Simulation summary

MgGa (space group P-6m2), (11-20) surface, 7.9 Å film by r2SCAN+SOC → surface formation energy 0.7 J/m2
tetragonal Ti4MoC4 (space group I4/m), (001) surface plane, film 6.5 angstroms in thickness by HSEsol+SOC (remark: doubtful: it includes the strain energy of another functional's geometry) → surface formation energy 2.0 J/m2